Calculated properties

HSE06 run on cubic Sc2CuPd (Fm-3m, No. 225) (remark: without LO-TO splitting) finished: highest Γ-point phonon frequency = 246 1/cm
rVV10 run on monoclinic PtSBr2 (P2_1/m, No. 11) finished: softest optical mode frequency at q = 0 (negative if unstable) = 36.28 1/cm
PET-OMAD-S (machine-learned potential) run on tetragonal CaZn2In (P4/mmm, No. 123) finished: softest optical mode frequency at q = 0 (negative if unstable) = 45.61 1/cm
HSE06 run on monoclinic KRbIn2As2O (Cm, No. 8) finished: calculated band gap = 1.47 eV
rSCAN run on orthorhombic GaTaO4 (Cmmm, No. 65), +1% axial strain in the [100] direction finished: average volume per atom = 11.0 Å^3/atom
HSE06 run on Pb2MgSnSe4 (P2/m), +1.5% uniaxial strain along [010] finished: average volume per atom = 26.8 Å^3/atom
mTASK run on K4AuHCl2 (P2/m) (remark: doubtful) finished: harmonic average of the effective mass of holes over crystal directions = 9.043 mₑ
HSE06 run on tetragonal InGa2Sb3 (I-4m2, No. 119) finished: calculated direct band gap = 0.422 eV, harmonic average of the effective mass of holes over crystal directions = 0.060 mₑ
r2SCAN run on monoclinic ordered Ba0.5Sr0.5Au2AgZn2 (C2/m, No. 12) finished: average volume per atom = 21.4 Å^3/atom
optB88-vdW run on tetragonal Sc2Pd2PBiO2 (P4mm, No. 99) (remark: doubtful: it includes the strain energy of another functional's geometry) finished: formation energy = -1.79 eV per atom
HSE12s run on trigonal AuSnSb (P3m1, No. 156), under 6 GPa pressure finished: calculated band gap = 0.00 eV
HSE06 run on orthorhombic Ti6Nb2VZn3 (Cmmm, No. 65), (001) biaxial strain, ε = -1.2% finished: electronic density of states near the Fermi level (within about 0.4 eV) = 0.925 states/eV per atom, E_strain = 2.012 meV/atom, average in-plane normal stress (+ tensile, − compressive) = -1.710 GPa